monoclinic sodium hydroselenide [Cc] by DFT-PBEsol => lowest optical phonon at the zone centre (negative if imaginary) 48.01 cm⁻¹, mean electronic relative permittivity 3.009, onset of strong absorption (10 per μm) 4.189 eV, reflectance at 589 nm 10.30 %, refractive index at 589 nm 1.945, extinction coefficient at 589 nm 0.000
trigonal Cd2 Mg3 S6 Zn1 [P3m1] by DFT-r2SCAN => lowest optical phonon at the zone centre (negative if imaginary) 30.59 cm⁻¹
orthorhombic ordered Cs0.75Na0.25S [Immm] by SevenNet-l3i5 (machine-learned potential) => lowest optical phonon at the zone centre (negative if imaginary) 41.48 cm⁻¹
tetragonal Cu1 Ga2 Sb1 Se2 [I-4m2] by PET-MAD-S 1.6 (machine-learned potential) => lowest optical phonon at the zone centre (negative if imaginary) 60.17 cm⁻¹
orthorhombic O6 Pb1 Pd1 Pt2 [Cmmm] by DFT-PBEsol => lowest optical phonon at the zone centre (negative if imaginary) 75.80 cm⁻¹
monoclinic Au2 Cd1 Pb1 S3 Te1 [Cm] by DFT-PBEsol (remark: doubtful: the cell's symmetry or starting geometry may have kept it from a lower structure) => lowest optical phonon at the zone centre (negative if imaginary) 16.81 cm⁻¹
orthorhombic Ag3 Cu3 Sn2 [Pmmm] by PET-OMat-S (machine-learned potential) => lowest optical phonon at the zone centre (negative if imaginary) 55.33 cm⁻¹
rhombohedral Ba3 In4 O9 [R32] by SevenNet-l3i5 (machine-learned potential) => lowest optical phonon at the zone centre (negative if imaginary) 18.83 cm⁻¹
rhombohedral As2 Cd1 Li4 [R-3m] by PET-OMAD-S (machine-learned potential) => lowest optical phonon at the zone centre (negative if imaginary) 79.19 cm⁻¹
tetragonal Ca1 La1 Se2 [P4/mmm] by DFT (LDA) => lowest optical phonon at the zone centre (negative if imaginary) 81.13 cm⁻¹
monoclinic C3 Mo1 Nb1 Ti2 [Cm] by PET-OMat-S (machine-learned potential) => lowest optical phonon at the zone centre (negative if imaginary) 191.5 cm⁻¹
tetragonal Co4 Mo1 Ti5 [P4/mmm] by SevenNet-0 (machine-learned potential) => lowest optical phonon at the zone centre (negative if imaginary) 42.79 cm⁻¹
tetragonal Ca3 O6 Sc2 [I4/mmm] by vdW-DF3-opt1 => lowest optical phonon at the zone centre (negative if imaginary) -104.1 cm⁻¹
monoclinic Al8 Ir1 Ni1 Pt4 [P2/m] by PET-OMat-S (machine-learned potential) => lowest optical phonon at the zone centre (negative if imaginary) 75.70 cm⁻¹
VAg2 [Immm] by DFT-r2SCAN (remark: not the ground state; doubtful) => lowest optical phonon at the zone centre (negative if imaginary) 97.66 cm⁻¹
tetragonal N6 Sr3 W2 [I4/mmm] by PET-MAD-S 1.6 (machine-learned potential) => lowest optical phonon at the zone centre (negative if imaginary) -131.8 cm⁻¹